Calculated properties

Cu₂DyGa₂ (space group P4/nmm, tetragonal) | r²SCAN | shear elastic modulus 40 GPa | modulus of elasticity 106 GPa
Ga₂Mg₃Se₆ (space group C2, monoclinic) | r2SCAN+rVV10 | E_form -1.09 eV/atom